Calculated properties

compound & case & functional & remark & ⁷⁵As isotropic hyperfine coupling constant a$_{iso}$ [MHz] & ⁷⁵As anisotropic hyperfine constant b (A∥ = a + 2b) [MHz] \\
\hline
B4 zinc oxide & substitutional As on the Zn site, charge +2, spin 1/2, about C3v symmetry, nucleus: As with 4 O at 1.79 to 1.86 Å, part of the defect and with the most spin & PBEsol on HSE06 geometries & this charge is never the stable one; the isotropic part lacks core polarization; in a test radical the isotropic part was over 25% off the all-electron value & 3581 & 11.9 \\